Simulation summary

r2SCAN+rVV10 predicts that Cu (111) on top of Al-ended Ti₂AlC (0001) (remark: this method failed its lab check) has a work of separation of 3.21 J/m², a work of adhesion (at most twice the metal's surface energy) of 3.21 J/m² and a contact angle of 43 degrees.
r2SCAN+rVV10 predicts that CaPtO₃ (110) covered by cubic ZnS (110) has a work of separation of 1.62 J/m², a shortest distance across of 1.97 Å and an interface dipole of -0.29 eV.
r2SCAN+rVV10 gives Cd (0001) on top of ZrSiO₄ (100) (remark: this method failed a lab check: a work of adhesion's change between two substrates) a work of separation of 0.49 J/m², a work of adhesion (at most twice the metal's surface energy) of 0.49 J/m² and a contact angle of 86 degrees.
r2SCAN+rVV10 gives Sr₄P₂O (001) covered by Gd₂BiO₂ (001) (remark: this method failed a lab check: work of separation) a work of separation of 0.77 J/m².
r2SCAN+rVV10 gives P4/mmm MnPd(001) on Fm-3m Ar(100) (remark: this method failed a lab check: work of separation) a work of separation of 0.21 J/m².
r2SCAN+rVV10 predicts that Ti(0001) on BaO-ended BaZrO3(001) (cubic perovskite structure) (remark: this method failed a lab check: a work of adhesion's change between two substrates) has a work of separation of 1.44 J/m², a work of adhesion (at most twice the metal's surface energy) of 1.44 J/m² and a contact angle of 114 degrees.
r2SCAN+rVV10 predicts that KLaTe₂ (112̄0) covered by AgTaF₆ (102) has a work of separation of 1.05 J/m², a shortest distance across of 2.41 Å and an interface dipole of 1.10 eV.
r2SCAN+rVV10 predicts that YRh₂ (110) covered by TiN (100) has a work of separation of 2.41 J/m², a shortest distance across of 2.07 Å and a contact potential of -1.35 eV.
r2SCAN+rVV10 gives Lu₂SiO₅ (101̄) covered by PtO₂ (110) a work of separation of 1.62 J/m², a shortest distance across of 1.99 Å and an interface dipole of 1.35 eV.
r2SCAN+rVV10 gives NbRh₃ (111) covered by Cr₂AlC (0001) a work of separation of 5.97 J/m², a shortest distance across of 2.59 Å and a contact potential of -0.24 eV.
r2SCAN+rVV10 predicts that NiF₂ (100) covered by HfSiO₄ (110) has a work of separation of 2.16 J/m², a shortest distance across of 2.00 Å and an interface dipole of 0.09 eV.
r2SCAN+rVV10 gives GaSe (0001) [P6₃/mmc] covered by hexagonal Si₃N₄ (0001) a work of separation of 0.39 J/m², a shortest distance across of 2.76 Å and an interface dipole of 1.38 eV.
r2SCAN+rVV10 predicts that Cu (001) on top of NbB (111) has a work of separation of 3.59 J/m², a work of adhesion (at most twice the metal's surface energy) of 3.59 J/m², a contact angle of 39 degrees and a spacing of 1.67 Å.
r2SCAN+rVV10 gives tetragonal PbTiO₃ (100) covered by MnPt (001) (remark: this method failed a lab check: work of separation) a work of separation of 2.26 J/m².
r2SCAN+rVV10 gives Pd (001) on top of Si-ended W₅Si₃ (110) (remark: this method failed its lab check) a work of separation of 4.20 J/m², a work of adhesion (at most twice the metal's surface energy) of 4.20 J/m² and a contact angle of 1 degrees.
r2SCAN+rVV10 predicts that ZnTe (110) covered by Cs₂ZrCl₆ (110) has a work of separation of 0.11 J/m², a shortest distance across of 3.58 Å and an interface dipole of -0.02 eV.